First-principles data

| formula | case | functional | remark | result |
|---|---|---|---|---|
| CH3C(O)2CC(CH2)O(a) → CH3C(O)O(a) + CH2C(C)O(a) on the molybdenum (111) surface | - | optB88-vdW//rev-vdW-DF2 | not checked against measurements | reaction energy with each species adsorbed separately -0.65 eV |
| clean Ru(0001) surface | reaction Mo(NtBu)2(NMe2)2 → Mo(NtBu)(NMe2)2* + NtBu* (Mo(NtBu)2(NMe2)2 = bis(tert-butylimido)bis(dimethylamido)molybdenum), lateral cell area: 1.57 nm² | RPBE//r2SCAN+rVV10 | not checked against measurements; other bonds change too | E(adsorbed products) − E(separated reactants) -0.51 eV |